DFT results

## orthorhombic W₃NbSe₈ (Pmm2), -2% biaxial strain in the (010) plane
r2SCAN results
remark: doubtful
density of states within about 0.4 eV of the Fermi energy: 0.265 states/eV per atom